Simulation summary

transition-state theory on HSE06-D3(BJ)//r2SCAN+rVV10 gives the reaction [C6H5N]H* + Hf(NMe2)4 → [C6H5N]Hf(NMe2)3* + HNMe2 (Hf(NMe2)4 = tetrakis(dimethylamido)hafnium) at a full inhibitor layer of aniline (bound by aniline → C6H6N* + H*; 1.7 per nm²) on unpassivated a-HfO$_2$ slab without adsorbates (1.19 nm² cell, gas at 10 Pa) (remark: not checked against measurements; one patch of a glass that a learned potential made; with estimated vibrations) an activation energy for reaction out of the adsorbed state from the Arrhenius equation at 250 °C of 2.05 eV, a log10 of the first-order rate constant for reaction of the adsorbed species, in s⁻¹, at 250 °C of -6.6, a log10 of the reverse rate constant in s⁻¹ at 250 °C of 4.8 and a decadic logarithm of the reaction probability per incident molecule at 250 °C of -12.5.
transition-state theory on r2SCAN+rVV10 predicts that the reaction [C6H5N]H* + MoO2(acac)2 → [C6H5N]MoO2(acac)* + Hacac (MoO2(acac)2 = bis(acetylacetonato)dioxomolybdenum) at a full inhibitor layer of aniline (bound by aniline → C6H6N* + ½ H2; 4.5 per nm²), less one molecule per cell, on clean (100)-oriented TiN surface (1.78 nm² cell, gas at 10 Pa) (remark: not checked against measurements; from a constrained structure, not a true saddle; its electronic state is in doubt; the top may be a constrained point on the way into the layer; with estimated vibrations) has an activation energy for reaction out of the adsorbed state from the Arrhenius equation at 250 °C of 0.46 eV, a log10 of the attempt frequency for reaction from the adsorbed state in s⁻¹ at 250 °C of 12.1, a log10 of the first-order rate constant for reaction of the adsorbed species, in s⁻¹, at 250 °C of 7.7, a log10 of the reverse rate constant in s⁻¹ at 250 °C of 9.2 and a decadic logarithm of the reaction probability per incident molecule at 250 °C of -3.2.
transition-state theory on r2SCAN+rVV10 predicts that the reaction C3H7O* + H2 → iPrOH + H* at a full inhibitor layer of isopropanol (bound by iPrOH → C3H7O* + ½ H2; 3.4 per nm²) on Cu (111), bare (1.48 nm² cell, gas at 10 Pa) (remark: this method missed its lab check on layers' densities and losses) has an activation energy for reaction out of the adsorbed state from the Arrhenius equation at 250 °C of 0.48 eV, a log10 of the attempt frequency for reaction from the adsorbed state in s⁻¹ at 250 °C of 11.1, a log10 of the first-order rate constant for reaction of the adsorbed species, in s⁻¹, at 250 °C of 6.5, a log10 of the reverse rate constant in s⁻¹ at 250 °C of 5.8, an Arrhenius activation energy for product desorption into the gas phase at 250 °C of 0.54 eV and a log10 of the product desorption prefactor in s⁻¹ (250 °C) of 16.1.
transition-state theory on optB88-vdW//r2SCAN+rVV10 predicts that the reaction O-H* + Ru(tmm)(CO)3 → O-Ru(CO)3(tmm·H)* (Ru(tmm)(CO)3 = tricarbonyl(trimethylenemethane)ruthenium) on hydroxylated SiO$_2$(101) in the α-cristobalite phase with 4.9 single (Q³) silanol sites per nm² (1.63 nm² cell, gas at 10 Pa) (remark: r2SCAN+rVV10 missed its lab check on sticking probabilities; the saddle may be that of another motion) has an activation energy for reaction out of the adsorbed state from the Arrhenius equation at 250 °C of 1.01 eV, a log10 of the first-order rate constant for reaction of the adsorbed species, in s⁻¹, at 250 °C of 1.9, a log10 of the reverse rate constant in s⁻¹ at 250 °C of 1.9 and a log10 of the site-normalized forward reaction rate in s⁻¹ at 250 °C, treating the reaction as irreversible of -5.0.
transition-state theory on r2SCAN+rVV10 gives the reaction [C6H5N]H* + Hf(NEtMe)4 → [C6H5N]Hf(NEtMe)3* + HNEtMe (Hf(NEtMe)4 = tetrakis(ethylmethylamido)hafnium) at a full inhibitor layer of aniline (bound by aniline → C6H6N* + ½ H2; 2.7 per nm²) on W (110), bare (1.48 nm² cell, gas at 10 Pa) (remark: not checked against measurements; with estimated vibrations) an activation energy for reaction out of the adsorbed state from the Arrhenius equation at 250 °C of 0.62 eV, a log10 of the attempt frequency for reaction from the adsorbed state in s⁻¹ at 250 °C of 9.4, a log10 of the first-order rate constant for reaction of the adsorbed species, in s⁻¹, at 250 °C of 3.5, a log10 of the reverse rate constant in s⁻¹ at 250 °C of 11.1 and a decadic logarithm of the reaction probability per incident molecule at 250 °C of -8.1.